Simulation summary

| compound | symmetry | theory | ΔH_f [eV per atom] | experiment |
|---|---|---|---|---|
| monoclinic Pb₃Sn₃Se₂Te₄ | #12 | PET-MAD-S 1.6 (machine-learned potential) | -0.44 | - |
| cubic TiFe₅ | #216 | SevenNet-l3i5 (machine-learned potential) | -0.16 | - |
| hexagonal ZnSe | #194 | SevenNet-l3i5 (machine-learned potential) | -0.41 | ZnSe (cubic, F-43m): formation enthalpy = -168 kJ/mol |
| D022 NbAl3 | I4/mmm | PET-OMAD-S (machine-learned potential) | -0.42 | - |
| trigonal Cd₂Be₂SSe₃ | #156 | WC | -0.63 | - |
| cubic Yb₃InC | #221 | r²SCAN+rVV10 | -0.20 | - |
| tetragonal AgAu₂PSe₄ | #121 | LDA | 0.16 | - |
| Mg2ScNbO6 | Fm-3m | HSE06 | -2.51 | - |